At the GGA-PBEsol level, ordered Hg₀.₅Zn₀.₅S₀.₂₅Se₀.₇₅ (space group R3m) shows a lowest optical phonon at the zone centre (negative if imaginary) of 18.37 cm⁻¹. At the HSE level, ordered In₀.₅Al₀.₂₅Ga₀.₂₅P₀.₅Sb₀.₅ (space group Cm) (under biaxial strain of -2.4% in the (010) plane) shows a lowest optical phonon at the zone centre (negative if imaginary) of 43.70 cm⁻¹. At the r²SCAN level, PbSnSSe (space group Cm) shows a lowest optical phonon at the zone centre (negative if imaginary) of 36.33 cm⁻¹. At the HSE level, ordered CuTe₀.₅S₀.₅ (space group Cmc2₁) (in the unit cell of Ag₂TeS) (remark: doubtful: a control may not isolate what it is meant to, or may not be quite as described) shows a lowest optical phonon at the zone centre (negative if imaginary) of -32.44 cm⁻¹.